First-principles data

According to PBEsol on rescaled r2SCAN geometries, a pair of carbon interstitials in copper [Fm-3m, cubic] (pair at 4.38 Å in a cell of 108 lattice sites, no bridging host atoms, 6 Cu in the first shell of each C) (remark: not checked against measurements; may not be converged with the k-mesh) has a binding energy (positive if they attract) of 0.027 eV.